crystal, symmetry, system, method, remark, result
Ni3Si, Pm-3m, Cu migration by the interstitial mechanism, r²SCAN, -, Bader charge on Cu in the most stable configuration 0.10 e; magnetic moment of Cu in the lowest-energy state 0.01 μ_B; relaxation volume in the lowest-energy state 20.0 Å3; minimum Cu-Ni distance in the ground state 2.47 Å; minimum Cu-Si distance in the ground state 2.57 Å
elemental silicon-I, -, "Te-Al pair (TeSi–AlSi), total magnetic moment 0 μB for q = +1 and 1 μB for q = 0", r²SCAN, depends on the cell's size; such energies were too low in their lab check, "vertical electron photoionization energy of the defect in charge state 0 0.08 eV; vertical emission energy for radiative capture of a hole by the defect in charge state 0 0.70 eV; vertical valence-band-to-defect transition energy, initial charge +1 0.74 eV"
gas-phase ligand exchange between MoO2F2 and BCl3 to form MoO2ClF and BCl2F, -, -, r2SCAN-D4//ωB97X-D3(BJ), not checked against measurements, ΔHr(T = 298 K) -59.1 kJ mol⁻¹
isolated Bi adatom at a close-packed step edge of Ni(100), -, -, r2SCAN+rVV10, this method missed its lab check on barriers, "activation energy for adatom hopping on the upper terrace 0.659 eV; migration barrier along the step bottom, by hopping 0.384 eV; downhill hopping barrier across the step, from the upper edge 1.160 eV; Ehrlich–Schwoebel barrier for hopping (step-descent saddle energy minus terrace saddle energy) 0.656 eV; step-descent barrier by exchange, from the upper step edge 0.996 eV; ΔEES for the exchange mechanism, ETS(descent) − ETS(terrace) 0.492 eV"
lead zirconium oxide, "Pbam, #55", interstitial Au atom (Au_i), r²SCAN, this charge state isn't settled, minimum Au–O interatomic distance in charge state +5 2.00 Å; minimum Au–O interatomic distance in charge state -5 2.67 Å
monolayer CuSbP2S6 in the CuInP2S6 structure, -, "relaxed from a polar start, dipole pointing up", HSE06 on r2SCAN+rVV10 geometries, not checked against measurements; another form is lower than the polar one, calculated Eg 2.51 eV
HfZrO4, Pc, "C on O's site next to Ga on Hf's site, polar orthorhombic phase, Hf and Zr in alternate (001) planes, charge +3, on the O site with 2 Zr at 2.04 to 2.16 Å and 1 Hf at 2.13 Å", r²SCAN, -, q_Bader(O) for one atom 3.9 Å from the defect center -1.34 e; q_Bader(O) for one atom 5.0 Å from the defect center -1.32 e; q_Bader(O) for one atom 5.3 Å from the defect center -1.31 e
polar orthorhombic (Pca21) HfO2 with Y on 6.25% of the cation sites and V on 6.25% of the cation sites, -, "stress-free, one quasi-random Hf28Y2V2O64 cell, single domain, axis 1 the long one and 3 along the polarization as counted from fluorite", HSE06, not checked against measurements; functionals disagree widely, piezoelectric tensor component e33 -1.82 C/m²